Calculated properties

crystal, symmetry, case, method, substitution energy E_sub [eV]
TaW₂N₃, No. 155, "Ti-on-Ta substitution (TiTa), doped at 1 in 4, biaxially strained by +2% in the (0001) plane", PBEsol, -1.95
HfZrSi2O8, I-4, "N substituting for O (site 1 of 2), 1 in 16", SevenNet-0 (machine-learned potential), 5.00